Simulation summary

When a near-interface O vacancy in a-Al2O3/β-Ga2O3(-201) (1.1 Å into the a-Al2O3 from interface 1) is calculated with DFT-r2SCAN (remark: one site in one model; a metastable level in HSE06; the same calculation in HSE06 missed its lab check), the E(+1/0) − E_V(β-Ga2O3) is 2.52 eV.